Formula & Space group & System & Functional & Remark & Result \\
\hline
Hf₂Zr₂N₃(110) surface & C2/m & slab thickness = 9.2 Å & DFT (PBEsol) & - & γ_surf 2.6 J/m2 \\
Sr₄RhAg(010) surface & C2/c & slab thickness = 14.4 Å & r2SCAN+D3(BJ)-ATM & - & near-Fermi-level density of states (DOS, window half-width ≈ 0.2 eV) 0.642 states/eV per atom \\
MgY₂S₃(10-10) surface & P-3m1 & slab thickness = 9.8 Å & PET-OMAD-S (machine-learned potential) & - & γ_surf 1.3 J/m2 \\
Mg2Cu3Si & P63/mmc & - & DFT (PBEsol) & - & volume per atom 14 Å³ per atom \\
L12 TiRh₃(111) surface & - & slab thickness = 6.6 Å & HSEsol & doubtful: it includes the strain energy of another functional's geometry & γ_surf 2.6 J/m2 \\
Ir₃RhCo₄(11-20) surface & R3m & slab thickness = 6.6 Å & DFT-LDA & - & net spin moment 0.9 μB/atom \\
B3N2P & I-4m2 & (100) surface, 5.5 Å film & DFT (PBEsol) & - & workfunction 4.4 eV \\
Ba₂ZnIn & I4/mmm & - & MACE-MPA-0 (machine-learned potential) & - & Voigt–Reuss–Hill shear modulus 16.83 GPa; E_VRH 41.50 GPa; second-order elastic constant C11 42.39 GPa; second-order elastic constant C12 17.65 GPa; second-order elastic constant C44 20.68 GPa; Poisson's ratio from the Hill-averaged bulk and shear moduli 0.233 \\